Simulation summary

formula  system  functional  remark  energy of the proposed path's top above the adsorbed reactant [eV]  energy of the proposed path's top above the separately adsorbed products [eV]
surface reaction HCOOH_ads → CHOH_ads + O_ads on Mo(110) with 10.7 × 10¹⁴ cm⁻² of preadsorbed F  1.12 nm² cell  RPBE//rev-vdW-DF2  the layer rearranges into a higher form than its reference, and a lower one may exist; the layer has a lower arrangement that the search missed; the barrier may be far too high, as the top wasn't joined to the reactant; no saddle, as the path falls straight to the products  0.43  1.44